{"formula": "La₂Ag₃AuSi₄", "sg": "C222, No. 21", "case": "at a pressure of 1.5 GPa", "xc": "PET-MAD-S 1.6 (machine-learned potential)", "remark": "without LO-TO splitting", "highest optical phonon frequency at Γ [cm⁻¹]": 407}
{"formula": "SrMg₃S₄", "sg": "P4/mmm, No. 123", "xc": "r²SCAN", "ΔE_f [eV/atom]": -1.74}
{"formula": "Ti₂CuIn", "sg": "P4/mmm, No. 123", "xc": "r²SCAN", "remark": "doubtful: it includes the strain energy of another functional's geometry", "ΔE_f [eV/atom]": -0.17}
{"formula": "IrS₂", "sg": "P4₂/mnm, No. 136", "xc": "HSE", "remark": "without LO-TO splitting", "highest optical phonon frequency at Γ [cm⁻¹]": 487}